Calculated properties

Within DFT (r2SCAN), antiperovskite Mn3RhN [Pm-3m] is found to have a field gradient Vzz (Mn) of -5.03 ×10²¹ V/m², a field gradient's asymmetry (Mn) of 0.03, a quadrupole coupling size (Mn) of 40.2 MHz, a highest NQR line (Mn) of 12.0 MHz, a field gradient Vzz (Rh) of 1.27 ×10²¹ V/m² and a field gradient's asymmetry (Rh) of 0.00.